{"formula": "Br4ICl3", "sg": "Imm2", "xc": "PBEsol+D3(BJ)", "remark": "doubtful: it includes the strain energy of another functional's geometry", "formation energy from the elements [eV atom⁻¹]": -0.43}
{"formula": "AlTa2HfC4", "sg": "P1, #1", "xc": "r2SCAN", "formation energy from the elements [eV atom⁻¹]": -0.61}
{"formula": "ReWS2Se2", "sg": "Cm, #8", "xc": "rev-vdW-DF2", "formation energy from the elements [eV atom⁻¹]": -0.51}
{"formula": "Cu4ZrS4", "sg": "I-42m", "xc": "LDA", "remark": "doubtful: it includes the strain energy of another functional's geometry", "formation energy from the elements [eV atom⁻¹]": -0.64}